Relaxed structures from a DFT study of these cases:
- an O vacancy with added H near the interface of amorphous Al2O3 on amorphous SiO2
- an O vacancy near the interface of amorphous Al2O3 on amorphous SiO2

They can include metastable forms and reference structures, such as a clean host or a free molecule. Learned potentials proposed many of the starting structures, and made any amorphous part.

A periodic cell (Al52HO147Si35, net moment 1 μB), relaxed in r2SCAN:
235
Lattice="11 0 0 0 11 0 0 0 24.3453" pbc="T T T"
Al 5.398 1.12 0.005
Al 2.505 2.777 0.03
O 0.927 2.022 0.18
Si 7.074 7.48 0.252
O 3.97 9.025 0.254
Si 8.871 5.271 0.398
O 3.089 6.126 0.352
Al 5.982 4.844 0.582
O 2.184 10.672 0.628
Al 10.488 2.916 0.731
Al 0.465 0.417 0.877
O 7.652 4.426 1.131
O 9.672 1.432 1.199
O 6.033 6.575 1.17
Al 9.857 7.84 1.185
O 8.086 8.378 1.201
O 9.534 6.121 1.643
O 1.812 8.183 1.554
Al 3.689 10.329 1.557
O 4.978 0.549 1.65
O 2.77 3.241 1.72
Al 2.399 6.534 1.871
O 5.45 4.095 2.058
O 10.914 3.564 2.319
Al 8.553 1.287 2.548
O 10.512 8.584 2.581
O 0.55 10.956 2.615
O 7.454 10.908 2.658
Al 4.107 3.434 2.843
O 1.264 5.509 2.772
Al 7.425 9.162 2.798
Al 10.356 5.199 2.943
Al 5.433 6.876 2.905
O 5.816 8.551 2.893
Al 1.224 9.284 2.878
O 7.154 2.335 3.041
Al 1.541 3.655 3.029
Al 7.182 4.172 2.981
O 3.046 9.982 3.145
Al 5.92 0.984 3.229
O 3.671 6.595 3.172
O 8.802 4.453 3.651
O 4.521 2.076 3.848
O 6.335 5.645 3.887
Al 0.307 0.957 4.04
O 9.577 1.401 3.99
O 1.646 2.104 4.013
O 3.011 4.125 4.123
O 8.392 8.43 4.053
O 10.26 6.291 4.305
Al 10.198 8.028 4.321
O 0.986 8.589 4.495
O 5.567 10.85 4.612
Al 3.046 5.84 4.729
Al 3.886 10.276 4.668
Al 3.166 2.267 5.079
Al 9.168 5.211 5.319
O 10.819 3.33 5.447
Al 9.349 2.387 5.453
O 0.242 10.931 5.513
O 3.001 0.507 5.63
O 3.559 8.795 5.59
Al 6.223 5.957 5.739
O 4.394 5.717 5.793
Al 7.878 8.236 5.769
O 8.005 6.407 5.933
O 8.323 3.69 6.028
Al 1.867 8.334 5.965
O 1.968 6.575 6.072
O 6.098 7.745 6.135
O 7.962 10.059 6.089
Al 6.49 0.056 6.193
O 9.828 8.364 6.172
Al 9.676 10.437 6.462
Al 1.597 0.147 6.644
O 6.528 1.7 6.58
O 3.448 3.051 6.656
O 10.284 5.506 6.727
O 9.449 1.244 6.771
Al 4.719 8.525 6.892
O 6.083 4.639 7.03
Al 10.949 3.948 7.058
Al 7.081 3.199 7.152
O 5.58 10.018 7.23
Al 4.323 4.597 7.27
O 1.683 9.503 7.362
Al 9.807 6.934 7.627
O 1.256 1.484 7.72
O 1.51 4.267 7.718
Al 1.823 5.981 7.817
O 10.118 10.489 8.201
Al 2.491 2.846 8.278
O 3.522 5.901 8.334
Al 10.486 1.326 8.355
O 10.095 3.123 8.393
O 0.449 6.979 8.467
O 8.753 8.136 8.527
O 3.999 8.774 8.534
O 8.696 5.709 8.751
O 7.332 3.312 8.959
O 4.226 3.618 8.952
Al 2.421 9.386 9.026
Al 5.697 9.638 8.985
Al 8.92 9.727 9.241
O 7.311 10.422 9.306
Al 8.951 4.063 9.364
Al 7.725 7.015 9.412
O 6.212 7.949 9.641
O 5.042 0.147 9.709
Al 5.797 3.658 9.835
O 1.902 2.747 9.96
O 2.41 10.868 9.973
Al 3.688 5.369 10.146
O 10.816 1.045 10.195
O 1.749 5.472 10.207
Al 0.668 6.891 10.247
O 1.882 8.225 10.325
O 5.586 5.301 10.398
Al 6.655 0.668 10.508
Al 1.566 1.248 10.826
O 8.277 1.253 10.93
O 9.769 4.168 10.907
O 9.489 9.886 10.858
O 5.896 2.421 11.114
O 7.767 6.75 11.148
O 3.993 6.895 11.133
Al 4.015 10.842 11.102
Si 9.629 0.433 11.223
Al 5.847 6.987 11.232
O 10.309 7.266 11.196
Al 1.502 3.97 11.298
Si 2.919 8.005 11.639
O 3.314 4.158 11.696
O 3.669 9.35 11.9
O 5.807 10.919 11.936
O 3.087 1.01 12.055
O 0.929 2.37 12.215
O 7.582 3.989 12.248
Si 9.042 7.083 12.158
Si 9.163 4.299 12.406
Si 6.426 2.966 12.608
O 0.899 4.957 12.638
O 10.158 0.636 12.739
O 1.995 7.387 12.792
O 6.001 7.761 12.811
O 9.25 5.763 13.064
O 8.569 8.254 13.165
Si 10.773 2.019 13.336
Si 3.7 4.027 13.29
O 9.72 3.21 13.432
O 5.304 3.865 13.351
Si 6.081 0.243 13.499
O 6.848 1.688 13.514
Si 1.653 5.991 13.583
Si 3.227 1.11 13.69
Si 7.071 8.411 13.818
O 3.099 2.692 14.016
O 3.084 5.318 14.057
O 6.874 10.015 14.139
O 4.637 0.5 14.181
O 2.102 0.195 14.396
O 0.719 6.428 14.803
O 0.161 1.756 14.878
O 7.028 7.721 15.285
Si 1.063 0.614 15.569
O 0.207 10.381 16.125
Si 0.036 6.49 16.24
O 9.832 5.42 16.435
O 10.422 7.964 16.513
O 1.908 1.236 16.78
Si 6.873 7.798 16.883
O 1.176 6.166 17.327
O 5.433 7.18 17.299
Si 10.719 9.352 17.273
O 7.08 9.375 17.358
O 8.191 1.142 17.594
O 7.851 6.711 17.579
O 1.636 3.606 17.776
Si 8.882 5.49 17.751
O 8.241 3.981 17.924
O 3.164 8.102 17.875
Si 1.873 2.064 18.143
O 9.453 9.929 18.074
Si 7.976 10.552 18.093
Si 1.878 5.113 18.306
O 3.456 5.511 18.307
Si 4.226 6.956 18.316
O 0.789 9.106 18.445
Si 8.059 2.492 18.558
O 3.292 1.917 18.912
O 9.789 5.99 19.007
Si 2.282 8.906 18.95
O 0.773 1.375 19.156
O 6.562 2.288 19.182
O 2.957 10.339 19.159
O 7.311 10.773 19.573
O 9.104 2.395 19.828
O 1.152 5.17 19.763
Si 3.404 0.661 19.932
O 4.692 7.179 19.872
Si 6.403 0.995 20.161
Si 10.699 5.664 20.304
O 2.322 8.053 20.331
O 4.908 0.484 20.376
Si 0.819 1.237 20.792
O 9.745 4.636 21.116
Si 3.656 7.513 21.087
O 2.373 0.924 21.181
Si 9.734 3.05 21.184
O 0.296 2.647 21.361
O 0.014 6.782 21.393
O 10.835 0.16 21.471
O 6.805 1.487 21.619
O 3.402 6.245 22.036
O 4.272 8.733 21.966
O 9.87 8.902 22.117
O 8.948 2.563 22.512
Si 0.006 7.835 22.588
Si 10.005 10.405 22.651
Si 7.813 1.467 22.849
O 8.538 0.028 22.915
O 1.485 8.448 22.854
O 2.539 4.027 23.231
Si 4.98 9.251 23.294
O 5.272 10.802 23.282
Si 3.504 5.308 23.354
O 5.045 4.783 23.527
O 6.321 8.379 23.54
O 7.973 6.327 23.859
H 3.967 1.975 24.031
O 10.53 7.324 24.044
O 10.75 10.315 24.091
O 6.947 1.847 24.17
O 9.946 4.28 24.167
Al 2.133 8.98 24.324

A periodic cell (Al52HO147Si35, charge -1), relaxed in r2SCAN:
235
Lattice="11 0 0 0 11 0 0 0 24.3453" pbc="T T T"
H 3.321 1.225 0.142
Al 5.644 1.292 0.06
Al 2.497 2.64 0.096
Al 2.204 8.745 0.1
O 0.849 2.016 0.196
O 2.945 6.118 0.345
Si 6.933 7.479 0.305
O 3.938 9.216 0.283
Al 5.805 3.87 0.42
Si 8.69 5.238 0.397
Al 10.418 2.927 0.699
O 1.818 10.391 0.741
Al 0.244 0.389 0.805
O 7.526 4.326 1.106
Al 9.718 7.814 1.167
O 7.997 8.403 1.25
O 9.659 1.44 1.255
O 5.948 6.74 1.298
Al 3.513 10.686 1.369
O 9.436 6.082 1.622
O 5.043 0.545 1.674
O 1.865 8.05 1.686
O 2.702 3.266 1.773
Al 2.405 6.429 1.943
O 5.374 4.21 2.166
O 10.86 3.605 2.289
Al 8.486 1.292 2.54
O 10.5 8.576 2.488
O 0.378 10.986 2.611
Al 1.223 9.375 2.721
Al 7.363 9.151 2.838
O 7.43 10.902 2.753
Al 4.058 3.43 2.866
Al 10.29 5.21 2.926
O 1.249 5.479 2.91
Al 5.427 6.861 2.948
O 7.097 2.359 3.032
Al 7.092 4.23 2.951
O 3.004 10.183 3.031
Al 1.469 3.632 3.055
Al 5.886 0.987 3.214
O 3.665 6.53 3.233
O 5.824 8.51 3.279
O 8.736 4.475 3.663
O 4.462 2.068 3.865
Al 0.212 0.962 4.023
O 9.49 1.433 4.015
O 1.566 2.09 4.039
O 6.328 5.651 3.99
O 8.434 8.493 4.068
O 2.96 4.079 4.201
Al 10.21 8.08 4.238
O 10.204 6.334 4.278
O 0.97 8.68 4.406
Al 3.857 10.322 4.554
O 5.528 10.911 4.644
Al 3.016 5.804 4.737
Al 3.113 2.273 5.078
Al 9.12 5.262 5.297
O 10.779 3.349 5.446
Al 9.298 2.423 5.455
O 3.535 8.844 5.517
O 0.181 10.953 5.518
O 2.963 0.508 5.619
Al 7.852 8.271 5.744
O 4.346 5.724 5.838
Al 6.191 5.986 5.783
Al 1.841 8.387 5.86
O 7.999 6.46 5.99
O 1.94 6.631 6.041
O 8.308 3.741 6.069
O 7.923 10.079 6.114
Al 6.454 0.095 6.184
O 6.08 7.756 6.226
O 9.839 8.405 6.176
Al 9.643 10.45 6.455
Al 1.558 0.156 6.608
O 6.522 1.731 6.614
O 3.422 3.039 6.685
O 10.274 5.546 6.702
O 9.41 1.273 6.78
Al 4.683 8.604 6.827
Al 10.892 3.977 7.044
O 6.052 4.666 7.077
Al 7.063 3.234 7.172
O 5.542 10.07 7.233
Al 4.287 4.603 7.289
O 1.663 9.5 7.316
Al 9.778 6.99 7.562
O 1.228 1.478 7.714
O 1.466 4.286 7.691
Al 1.774 6.004 7.755
O 10.095 10.505 8.196
Al 10.455 1.341 8.337
Al 2.435 2.859 8.258
O 3.449 5.905 8.341
O 10.079 3.143 8.399
O 0.428 7.001 8.446
O 8.735 8.146 8.53
O 3.966 8.765 8.482
O 8.677 5.716 8.754
O 7.314 3.326 8.98
O 4.196 3.646 8.975
Al 2.391 9.377 8.985
Al 5.677 9.626 8.963
Al 8.901 9.738 9.23
O 7.287 10.415 9.303
Al 8.934 4.08 9.37
Al 7.712 7.023 9.411
O 6.189 7.95 9.646
O 5.017 0.128 9.699
Al 5.775 3.669 9.844
O 1.867 2.756 9.946
O 2.381 10.858 9.943
Al 3.647 5.361 10.137
O 10.789 1.052 10.187
O 1.699 5.469 10.238
Al 0.635 6.893 10.224
O 1.857 8.224 10.3
O 5.563 5.306 10.408
Al 6.63 0.654 10.5
Al 1.543 1.249 10.798
O 9.473 9.886 10.849
O 8.25 1.244 10.925
O 9.761 4.169 10.913
O 5.873 2.408 11.105
O 7.747 6.753 11.149
O 3.965 6.895 11.12
Al 3.985 10.827 11.08
Si 9.608 0.434 11.216
Al 5.823 6.982 11.236
O 10.289 7.261 11.198
Al 1.469 3.97 11.308
Si 2.884 7.997 11.622
O 3.292 4.152 11.684
O 3.632 9.344 11.889
O 5.787 10.895 11.924
O 3.077 1.02 12.009
O 0.909 2.358 12.204
O 7.57 3.968 12.243
Si 9.021 7.079 12.161
Si 9.149 4.29 12.41
Si 6.412 2.943 12.599
O 10.134 0.633 12.734
O 0.89 4.928 12.683
O 1.965 7.375 12.775
O 5.981 7.725 12.836
O 9.228 5.755 13.065
O 8.543 8.242 13.176
Si 10.76 2.01 13.336
O 5.291 3.846 13.337
Si 3.689 4.022 13.274
O 9.705 3.199 13.433
Si 6.053 0.22 13.488
O 6.828 1.663 13.502
Si 3.201 1.107 13.647
Si 1.655 5.984 13.596
Si 7.048 8.383 13.847
O 3.077 2.686 13.988
O 3.102 5.323 14.041
O 6.832 9.992 14.143
O 4.604 0.492 14.153
O 2.059 0.18 14.305
O 0.765 6.427 14.843
O 0.158 1.75 14.874
O 7.027 7.713 15.324
Si 1.092 0.613 15.539
O 0.254 10.397 16.147
Si 0.133 6.495 16.308
O 9.947 5.415 16.53
O 10.518 7.971 16.564
O 2.039 1.248 16.661
Si 6.945 7.79 16.938
Si 10.796 9.37 17.315
O 1.292 6.174 17.371
O 5.531 7.161 17.413
O 7.164 9.371 17.384
O 8.247 1.142 17.577
O 7.963 6.716 17.597
O 1.831 3.611 17.684
Si 8.983 5.494 17.838
O 3.235 8.061 17.917
Si 2.045 2.063 18.041
O 8.356 3.978 17.985
O 9.525 9.94 18.106
Si 8.045 10.565 18.12
Si 1.98 5.085 18.33
O 3.549 5.501 18.407
Si 4.307 6.951 18.422
O 0.891 9.151 18.459
Si 8.15 2.473 18.578
O 3.463 1.864 18.796
O 0.922 1.402 19.029
Si 2.371 8.896 18.985
O 9.854 5.997 19.12
O 3.109 10.305 19.134
O 6.652 2.315 19.201
O 7.388 10.811 19.587
O 1.182 5.028 19.744
O 9.195 2.27 19.827
Si 3.544 0.65 19.877
O 4.738 7.216 19.971
Si 6.504 1.041 20.212
O 5.023 0.494 20.385
Si 10.767 5.525 20.387
O 2.356 8.056 20.37
Si 0.952 1.204 20.66
O 2.497 0.942 21.086
O 9.76 4.476 21.112
O 10.989 0.046 21.189
Si 9.834 2.889 21.202
Si 3.681 7.538 21.19
O 0.421 2.577 21.295
O 0.182 6.489 21.583
O 6.885 1.59 21.666
O 10.157 8.752 21.86
O 4.271 8.795 22.027
O 3.423 6.231 22.084
O 8.545 10.732 22.243
Si 10.092 10.284 22.32
O 9.184 2.252 22.539
Si 0.136 7.716 22.615
Si 7.989 1.153 22.76
O 1.608 8.303 22.925
O 2.765 3.896 23.312
Si 4.974 9.414 23.334
O 5.201 10.978 23.3
Si 3.575 5.297 23.424
O 6.285 8.499 23.607
O 5.143 5.011 23.654
O 10.556 10.476 23.84
O 7.921 6.399 23.902
O 9.786 4.265 24.142
O 10.521 7.423 24.069
O 7.404 1.171 24.238

A periodic cell (Al52HO147Si35, net moment 1 μB), relaxed in r2SCAN:
235
Lattice="11 0 0 0 11 0 0 0 24.3453" pbc="T T T"
Al 5.462 1.341 0.041
Al 2.175 8.908 0.027
O 0.888 2.022 0.174
Si 7.004 7.434 0.269
O 3.981 9.09 0.296
Si 8.788 5.237 0.418
O 3.031 6.144 0.374
Al 5.867 4.647 0.589
O 2.078 10.603 0.649
Al 10.45 2.896 0.702
Al 0.392 0.401 0.823
O 9.678 1.403 1.222
O 7.582 4.387 1.165
O 6.002 6.508 1.186
Al 9.791 7.807 1.19
O 8.029 8.335 1.233
Al 3.64 10.447 1.51
O 1.813 8.146 1.604
O 4.958 0.603 1.675
O 2.739 3.235 1.702
O 9.487 6.084 1.653
Al 2.382 6.508 1.911
O 5.387 4.26 2.244
O 10.883 3.572 2.294
Al 8.496 1.277 2.51
O 10.482 8.569 2.562
O 0.484 10.945 2.594
O 7.417 10.888 2.689
Al 4.071 3.376 2.822
O 1.251 5.492 2.839
Al 7.381 9.134 2.805
Al 1.204 9.303 2.838
Al 10.329 5.185 2.948
Al 5.429 6.8 2.901
O 7.109 2.341 3.046
Al 1.512 3.628 2.999
Al 7.151 4.191 3.014
O 5.802 8.478 2.979
O 3.024 10.036 3.114
Al 5.89 0.974 3.221
O 3.656 6.564 3.208
O 8.786 4.432 3.683
O 4.488 2.056 3.87
Al 0.247 0.951 4.003
O 9.517 1.4 3.979
O 1.603 2.08 3.994
O 6.393 5.683 3.973
O 2.976 4.081 4.138
O 8.378 8.442 4.07
O 10.222 6.299 4.302
Al 10.179 8.038 4.297
O 0.97 8.602 4.468
Al 3.86 10.29 4.634
O 5.543 10.85 4.623
Al 3.037 5.795 4.727
Al 3.121 2.267 5.067
Al 9.142 5.228 5.325
Al 9.32 2.393 5.435
O 10.807 3.306 5.445
O 0.202 10.93 5.493
O 2.967 0.5 5.625
O 3.544 8.804 5.566
O 4.38 5.699 5.803
Al 6.217 5.971 5.78
Al 7.867 8.252 5.778
Al 1.853 8.335 5.923
O 8.021 6.435 6.018
O 8.316 3.704 6.051
O 1.963 6.58 6.063
O 7.935 10.067 6.103
Al 6.465 0.068 6.188
O 6.089 7.748 6.184
O 9.825 8.386 6.166
Al 9.654 10.44 6.451
Al 1.559 0.136 6.617
O 6.518 1.712 6.577
O 3.427 3.037 6.657
O 10.288 5.5 6.719
O 9.426 1.25 6.763
Al 4.701 8.561 6.868
Al 10.921 3.931 7.048
O 6.07 4.644 7.056
Al 7.072 3.204 7.164
O 5.555 10.041 7.234
Al 4.305 4.584 7.275
O 1.666 9.486 7.335
Al 9.767 6.928 7.597
O 1.237 1.466 7.708
O 1.486 4.253 7.7
Al 1.787 5.965 7.802
O 10.104 10.487 8.189
Al 10.467 1.321 8.346
Al 2.466 2.837 8.264
O 3.483 5.888 8.33
O 10.079 3.116 8.394
O 0.428 6.984 8.447
O 8.73 8.133 8.517
O 3.974 8.756 8.504
O 8.683 5.705 8.758
O 4.215 3.609 8.946
O 7.32 3.308 8.967
Al 2.402 9.376 9.007
Al 5.687 9.627 8.98
Al 8.909 9.723 9.232
O 7.299 10.413 9.3
Al 8.94 4.059 9.369
Al 7.715 7.014 9.422
O 6.195 7.943 9.642
O 5.028 0.13 9.701
Al 5.781 3.655 9.837
O 1.882 2.745 9.944
O 2.395 10.862 9.944
Al 3.662 5.362 10.142
O 10.802 1.036 10.185
O 1.714 5.467 10.199
Al 0.639 6.89 10.232
O 1.862 8.218 10.306
O 5.567 5.299 10.392
Al 6.642 0.655 10.506
Al 1.553 1.246 10.809
O 9.481 9.877 10.848
O 8.266 1.24 10.922
O 9.769 4.166 10.904
O 5.88 2.404 11.102
O 3.972 6.89 11.126
Al 4 10.833 11.091
Si 9.62 0.425 11.219
O 7.745 6.747 11.154
Al 5.828 6.978 11.246
O 10.282 7.259 11.188
Al 1.474 3.968 11.293
Si 2.893 7.996 11.628
O 3.295 4.157 11.675
O 3.648 9.341 11.879
O 5.794 10.9 11.927
O 3.072 1.009 12.024
O 0.912 2.368 12.197
O 7.572 3.971 12.222
Si 9.023 7.078 12.166
Si 9.151 4.289 12.401
Si 6.415 2.95 12.597
O 0.888 4.95 12.647
O 10.153 0.63 12.732
O 1.967 7.382 12.778
O 5.986 7.73 12.839
O 9.233 5.751 13.061
O 8.547 8.24 13.179
Si 10.766 2.015 13.33
O 5.293 3.859 13.325
Si 3.689 4.025 13.27
O 9.701 3.196 13.422
Si 6.06 0.227 13.494
O 6.831 1.673 13.502
Si 1.645 5.988 13.589
Si 3.204 1.106 13.663
Si 7.052 8.39 13.852
O 3.084 2.688 13.986
O 3.088 5.321 14.035
O 6.844 9.999 14.142
O 4.611 0.493 14.158
O 2.066 0.185 14.337
O 0.74 6.422 14.828
O 0.17 1.775 14.868
O 7.027 7.727 15.332
Si 1.069 0.619 15.546
O 0.182 10.415 16.113
Si 0.1 6.491 16.291
O 9.896 5.427 16.501
O 10.509 7.973 16.569
O 1.985 1.226 16.711
Si 6.916 7.793 16.944
Si 10.763 9.388 17.295
O 1.25 6.144 17.355
O 5.495 7.155 17.389
O 7.12 9.369 17.417
O 8.221 1.134 17.615
O 7.925 6.718 17.614
O 1.716 3.583 17.735
Si 8.945 5.489 17.819
O 3.177 8.025 17.876
O 8.315 3.974 17.972
Si 1.95 2.038 18.092
O 9.492 9.924 18.116
Si 8.014 10.555 18.148
Si 1.942 5.071 18.325
O 3.52 5.472 18.369
Si 4.263 6.929 18.381
O 0.89 9.232 18.422
Si 8.118 2.48 18.591
O 3.361 1.898 18.876
Si 2.37 8.939 18.92
O 3.185 10.313 19.03
O 0.836 1.325 19.063
O 9.833 5.968 19.098
O 6.622 2.312 19.22
O 7.363 10.804 19.63
O 9.165 2.32 19.848
O 1.193 5.08 19.767
Si 3.5 0.629 19.881
O 4.684 7.219 19.935
Si 6.469 1.04 20.228
O 2.338 8.171 20.348
O 4.973 0.536 20.434
Si 10.761 5.564 20.368
Si 0.873 1.136 20.695
O 2.409 0.782 21.086
Si 3.645 7.602 21.14
Si 9.832 2.926 21.211
O 9.807 4.515 21.156
O 10.854 0.063 21.318
O 0.407 2.549 21.305
O 0.139 6.612 21.507
O 6.864 1.579 21.681
O 4.284 8.818 22.013
O 9.983 8.783 22.014
O 3.322 6.328 22.058
Si 10.03 10.307 22.502
O 9.145 2.339 22.558
Si 0.076 7.753 22.619
O 8.51 10.824 22.652
Si 7.918 1.308 22.859
O 1.536 8.392 22.9
O 2.556 4.048 23.246
Si 5 9.357 23.34
Si 3.471 5.364 23.355
O 5.287 10.906 23.378
O 5.041 4.966 23.489
O 6.295 8.408 23.593
O 7.957 6.327 23.875
H 3.634 1.624 23.987
O 10.691 10.352 23.978
O 10.542 7.335 24.083
O 9.851 4.251 24.164
O 7.21 1.569 24.276
Al 2.497 2.728 24.324

A periodic cell (Al52HO147Si35, charge +3), relaxed in r2SCAN:
235
Lattice="11 0 0 0 11 0 0 0 24.3453" pbc="T T T"
Al 2.227 3.06 0.043
Si 7.073 7.208 0.121
O 0.875 2.033 0.243
O 4.038 8.957 0.274
Si 8.952 5.169 0.371
O 3.183 6.015 0.408
O 2.084 10.714 0.373
Al 6.098 4.588 0.565
H 2.89 0.164 0.67
Al 6.341 0.394 0.702
Al 10.428 2.876 0.828
Al 0.366 0.393 0.872
Al 9.876 7.843 1.044
O 8.034 8.239 1.004
O 7.776 4.267 1.179
O 6.135 6.361 1.201
O 9.697 1.38 1.287
O 1.836 8.169 1.481
O 4.889 0.319 1.641
O 9.54 6.114 1.588
O 2.744 3.284 1.704
Al 2.389 6.519 1.835
Al 4.407 9.687 1.929
O 5.512 3.966 2.104
O 7.536 10.803 2.074
O 10.86 3.577 2.378
O 10.483 8.58 2.494
Al 7.448 9.094 2.539
Al 8.518 1.214 2.566
O 5.709 8.568 2.58
O 0.659 10.91 2.584
O 1.22 5.536 2.723
Al 5.412 6.774 2.807
Al 1.29 9.233 2.827
Al 4.064 3.474 2.852
Al 10.332 5.257 2.935
Al 7.223 4.179 2.994
Al 1.482 3.683 3.053
O 3.658 6.605 3.164
O 3.138 9.795 3.151
O 7.2 2.278 3.295
O 8.805 4.499 3.668
O 6.313 5.648 3.861
O 8.239 8.428 3.921
Al 0.33 0.874 4.013
O 9.576 1.286 3.988
O 1.607 2.096 3.973
O 4.444 2.256 4.044
O 2.902 4.184 4.12
Al 10.177 8.069 4.231
Al 5.974 1.536 4.344
O 10.248 6.329 4.314
O 1.009 8.54 4.431
Al 3.828 10.26 4.715
O 5.542 10.831 4.683
Al 2.988 5.886 4.769
Al 2.994 2.301 5.131
Al 9.156 5.249 5.329
Al 9.406 2.359 5.421
O 10.848 3.33 5.437
O 0.26 10.912 5.511
O 2.941 0.506 5.623
O 4.379 5.706 5.747
Al 6.188 5.978 5.705
Al 7.886 8.229 5.71
O 3.5 8.786 5.651
O 7.953 6.414 5.878
O 9.791 8.548 5.948
O 8.339 3.648 5.969
Al 1.78 8.299 5.981
O 6.497 1.7 6.11
O 1.937 6.56 6.148
O 6.048 7.765 6.124
O 7.909 10.035 6.101
Al 6.46 10.92 6.294
Al 9.665 10.38 6.419
Al 1.574 0.079 6.687
O 9.393 1.209 6.735
O 3.45 3.019 6.667
O 10.21 5.489 6.781
O 6.064 4.563 6.909
Al 7.081 3.161 7.043
Al 4.651 8.473 6.958
Al 10.944 3.939 7.057
Al 4.31 4.593 7.235
O 5.47 10.008 7.303
O 1.623 9.436 7.407
O 1.237 1.457 7.696
O 1.525 4.228 7.66
Al 1.849 5.91 8.045
Al 9.787 6.68 7.976
O 10.069 10.45 8.173
Al 10.468 1.279 8.338
Al 2.478 2.816 8.271
O 3.63 5.945 8.264
O 10.07 3.08 8.362
O 8.71 8.032 8.517
O 3.928 8.741 8.584
O 0.416 6.851 8.651
O 7.268 3.159 8.838
O 8.57 5.584 8.831
O 4.225 3.63 8.921
Al 2.349 9.309 9.125
Al 5.623 9.622 9.065
Al 8.889 9.662 9.234
O 7.276 10.397 9.268
Al 8.893 3.91 9.393
Al 7.609 6.953 9.439
O 5.03 0.218 9.68
O 6.149 7.945 9.656
Al 5.793 3.629 9.797
O 1.925 2.695 9.94
O 1.898 5.377 9.943
O 2.368 10.846 9.976
Al 3.786 5.359 10.088
O 10.823 1.046 10.162
O 5.66 5.306 10.297
O 1.88 8.106 10.439
Al 6.658 0.692 10.488
Al 0.705 6.688 10.53
O 8.289 1.324 10.814
O 9.431 9.927 10.845
Al 1.54 1.237 10.853
O 9.766 4.148 10.886
O 5.883 2.45 11.103
O 10.216 7.333 11.105
Al 4.013 10.906 11.085
Si 9.614 0.474 11.181
Al 1.572 3.984 11.203
O 4.005 6.795 11.211
O 7.71 6.771 11.172
Al 5.842 7.007 11.306
O 3.325 4.134 11.662
Si 3.011 8.004 11.683
O 3.863 9.307 11.666
O 5.821 10.976 11.913
O 2.985 0.93 12.103
Si 9.014 7.131 12.143
O 0.928 2.523 12.207
O 7.572 4.007 12.2
O 0.988 5.493 12.152
Si 9.142 4.327 12.384
Si 6.401 3.011 12.605
O 10.174 0.727 12.673
O 5.989 7.804 12.854
O 9.27 5.793 13.008
O 2.199 7.615 13.01
O 8.565 8.29 13.155
Si 10.779 2.086 13.334
O 5.289 3.945 13.32
Si 3.677 4.014 13.27
O 9.752 3.299 13.439
Si 6.095 0.276 13.489
O 6.829 1.741 13.504
Si 1.647 6.162 13.517
Si 3.212 1.079 13.745
Si 7.083 8.458 13.844
O 3.129 2.672 14
O 2.918 5.252 13.983
O 6.916 10.07 14.114
O 4.64 0.472 14.155
O 2.122 0.209 14.528
O 0.569 6.375 14.662
O 0.163 1.765 14.853
O 7.057 7.778 15.299
Si 1.017 0.637 15.645
O 0.176 10.377 16.148
Si 10.974 6.494 16.164
O 9.791 5.41 16.399
O 10.367 7.97 16.445
O 1.742 1.29 16.906
Si 6.884 7.856 16.899
O 1.196 6.225 17.177
O 5.418 7.308 17.29
Si 10.688 9.32 17.277
O 7.098 9.422 17.38
O 7.815 6.715 17.565
O 8.169 1.168 17.671
O 1.77 3.727 17.716
Si 8.836 5.485 17.718
O 8.185 3.988 17.945
O 3.256 8.393 18
O 9.462 9.94 18.112
Si 1.871 2.207 18.207
Si 1.916 5.248 18.229
Si 7.987 10.573 18.151
O 3.454 5.744 18.319
Si 4.254 7.162 18.36
O 0.747 8.972 18.438
Si 8.021 2.515 18.626
O 3.318 1.966 18.895
O 9.775 5.997 18.942
Si 2.211 9.008 19.056
O 0.774 1.73 19.343
O 6.559 2.283 19.328
O 2.571 10.517 19.428
O 7.333 10.765 19.645
O 1.171 5.269 19.68
O 9.091 2.465 19.879
O 4.774 7.336 19.919
Si 3.353 0.791 20.004
Si 6.357 0.937 20.223
Si 10.716 5.742 20.216
O 4.855 0.383 20.287
O 2.359 8.094 20.401
Si 0.855 1.395 20.944
O 9.846 4.731 21.122
Si 3.735 7.652 21.121
Si 9.601 3.172 21.247
O 0.004 6.934 21.236
O 2.455 1.295 21.3
O 0.157 0.06 21.549
O 0.039 2.562 21.713
O 6.603 1.294 21.771
O 4.261 8.945 22.023
O 3.582 6.395 22.139
O 9.818 8.972 22.136
O 8.503 2.959 22.436
Si 10.968 7.87 22.51
Si 10.1 10.468 22.629
O 8.801 0.389 22.802
Si 7.735 1.599 22.841
O 1.443 8.448 22.882
O 2.645 4.059 23.13
Si 3.647 5.329 23.34
Si 5.148 9.083 23.34
O 6.125 7.794 23.361
O 5.125 4.681 23.546
O 6.065 10.304 23.737
O 7.976 6.058 23.777
O 10.467 7.221 23.917
O 10.069 4.208 24.172
O 10.642 10.235 24.173
O 7.072 1.786 24.33
Al 2.243 8.972 24.263
